{"formula": "monoclinic Al2InYN4", "sg": "No. 8", "case": "on the lattice of YInGa2N4", "xc": "vdW-DF2", "effective mass of electrons [m_0]": 0.18}